{"compound": "TaNbCN", "space_group": "P-1", "method": "DFT-PBEsol", "DOS within ~0.4 eV of E_F [states/eV per atom]": 0.324}